formula, symmetry, case, functional, remark, result
V₃SrO₈, C2/c, temperature: 300, r²SCAN+U, without scattering by spins, "r2SCAN+U Boltzmann-transport lattice thermal conductivity κ_l along the highest-κ direction at 300 K 3.10 W/m·K; average lattice thermal conductivity of the isotopically pure crystal at 300 K (BTE, r2SCAN+U) 2.35 W/m·K; κ_ph,a (300 K, r2SCAN+U BTE) 2.02 W/m·K; b-axis κ_L at 300 K from the phonon BTE with r2SCAN+U 3.10 W/m·K; r²SCAN+U Boltzmann transport lattice thermal conductivity κ_lat along [001] at 300 K 2.00 W/m·K"
In₂La₆O, Fm3̄m, -, linear response in PBEsol, -, electron-phonon coupling strength 1.25
Ta₂ThO₇, C2/m, -, r²SCAN, -, magnetic moment per atom 0.00 μB per atom
InScTe₃, Cmc2₁, -, TASK, -, theoretical difference between the minimum direct gap and the fundamental gap with the TASK functional 0.14 eV